ωB97X-D3(BJ) predicts that gaseous GeF3Cl (name: chlorotrifluorogermane) has a zero-point energy of 0.241 eV, a lowest vibrational frequency in the harmonic approximation of 170 1/cm and a largest harmonic wavenumber of 782 1/cm.
ωB97X-D3(BJ) gives gaseous COI2⁺ (doublet, cation of: diiodooxocarbon) a zero-point energy of 0.231 eV.
ωB97X-D3(BJ) predicts that gaseous Al(nPr)Cl2 (name: dichloro(propyl)aluminium) has a zero-point energy of 2.649 eV.
ωB97X-D3(BJ) predicts that gaseous VOF2⁻ (triplet, anion of: difluorooxovanadium) has a zero-point energy of 0.167 eV.
ωB97X-D3(BJ) predicts that gaseous IrCp(NMe3)⁺ (doublet, rearranged, cation of: (cyclopentadienyl)(trimethylamine)iridium) has a zero-point energy of 5.677 eV.
ωB97X-D3(BJ) predicts that gaseous Si(OMe)3⁻ (singlet, anion of: trimethoxosilicon) has a zero-point energy of 3.423 eV.
ωB97X-D3(BJ) predicts that gaseous InH3(NH3)⁺ (doublet, in loosely held pieces, cation of: amminetrihydridoindium) has a zero-point energy of 1.628 eV, a lowest vibrational frequency in the harmonic approximation of 38 1/cm and a largest harmonic wavenumber of 3543 1/cm.
ωB97X-D3(BJ) gives gaseous MoO2Cl(NEt2)⁻ (doublet, anion of: chloro(diethylamido)dioxomolybdenum) a zero-point energy of 3.980 eV.
ωB97X-D3(BJ) predicts that gaseous iPrOH⁺ (doublet, cation of: isopropanol) has a zero-point energy of 2.886 eV.
ωB97X-D3(BJ) gives gaseous Ga(vinyl)3 (name: trivinylgallium) a zero-point energy of 3.447 eV.
ωB97X-D3(BJ) gives gaseous [GaBr3]2 (name: gallium tribromide dimer) a zero-point energy of 0.179 eV, a lowest vibrational frequency in the harmonic approximation of 14 1/cm and a largest harmonic wavenumber of 371 1/cm.
ωB97X-D3(BJ) predicts that gaseous GaMe2(OCH2CF3)⁻ (doublet, anion of: dimethyl(2,2,2-trifluoroethoxo)gallium) has a zero-point energy of 3.185 eV.
ωB97X-D3(BJ) gives gaseous GeHEt⁺ (doublet, cation of: ethylhydridogermanium) a zero-point energy of 1.929 eV.
ωB97X-D3(BJ) predicts that gaseous GaF2Br⁻ (doublet, anion of: bromodifluorogallium) has a zero-point energy of 0.114 eV.
ωB97X-D3(BJ) gives gaseous Ga(NH2)3⁻ (doublet, anion of: triamidogallium) (remark: the ion is at best metastable) a zero-point energy of 2.031 eV.
ωB97X-D3(BJ) predicts that gaseous GaH2(NMe3)⁺ (singlet, cation of: dihydrido(trimethylamine)gallium) has a zero-point energy of 3.756 eV.
ωB97X-D3(BJ) gives gaseous SiHClBr2⁻ (doublet, anion of: dibromochlorosilane) a zero-point energy of 0.315 eV, a lowest vibrational frequency in the harmonic approximation of 81 1/cm and a largest harmonic wavenumber of 2193 1/cm.
ωB97X-D3(BJ) predicts that gaseous Mo(PhEt)(CO)2⁺ (doublet, cation of: dicarbonyl(ethylbenzene)molybdenum) has a zero-point energy of 4.818 eV.
ωB97X-D3(BJ) gives gaseous HfF4(OMe2)⁻ (doublet, anion of: (dimethyl ether)tetrafluorohafnium) (remark: the ion is at best metastable) a zero-point energy of 2.415 eV.
ωB97X-D3(BJ) predicts that gaseous Ga(C5Me5)Me⁻ (singlet, rearranged, anion of: methyl(pentamethylcyclopentadienyl)gallium) has a zero-point energy of 6.921 eV.
ωB97X-D3(BJ) gives gaseous MoEtCl⁺ (quartet, cation of: chloro(ethyl)molybdenum) a zero-point energy of 1.765 eV.
ωB97X-D3(BJ) gives gaseous OsO3 (name: osmium trioxide) a zero-point energy of 0.248 eV.
ωB97X-D3(BJ) predicts that gaseous ZrH3Cl⁻ (doublet, anion of: chlorotrihydridozirconium) has a zero-point energy of 0.414 eV, a lowest vibrational frequency in the harmonic approximation of 239 1/cm and a largest harmonic wavenumber of 1528 1/cm.
ωB97X-D3(BJ) gives gaseous WF5(NHtBu) (name: (tert-butylamido)pentafluorotungsten) a zero-point energy of 4.123 eV.
ωB97X-D3(BJ) gives gaseous AlF3(CO)⁺ (doublet, in loosely held pieces, cation of: carbonyltrifluoroaluminium) (remark: DFT may falsely share the charge between the ion's pieces) a zero-point energy of 0.393 eV, a lowest vibrational frequency in the harmonic approximation of 57 1/cm and a largest harmonic wavenumber of 2235 1/cm.
ωB97X-D3(BJ) gives gaseous IrH2Cl2 (name: dichlorodihydridoiridium) a zero-point energy of 0.488 eV, a lowest vibrational frequency in the harmonic approximation of 83 1/cm and a largest harmonic wavenumber of 2541 1/cm.
ωB97X-D3(BJ) predicts that gaseous V(OMe)2⁻ (triplet, anion of: dimethoxovanadium) has a zero-point energy of 2.226 eV.
ωB97X-D3(BJ) predicts that gaseous GeMe2(SiH3)⁺ (singlet, cation of: dimethyl(silyl)germanium) has a zero-point energy of 2.663 eV.
ωB97X-D3(BJ) predicts that gaseous PH2(OEt) (name: ethoxyphosphine) has a zero-point energy of 2.430 eV.
ωB97X-D3(BJ) predicts that gaseous SiCl3(OSiH3)⁺ (doublet, cation of: trichloro(siloxy)silane) has a zero-point energy of 0.940 eV.
ωB97X-D3(BJ) predicts that gaseous V(vinyl)Cl3⁺ (triplet, rearranged, cation of: trichloro(vinyl)vanadium) has a zero-point energy of 1.302 eV.
ωB97X-D3(BJ) gives gaseous AlMeCl2⁺ (doublet, cation of: dichloro(methyl)aluminium) a zero-point energy of 0.997 eV, a lowest vibrational frequency in the harmonic approximation of 22 1/cm and a largest harmonic wavenumber of 3250 1/cm.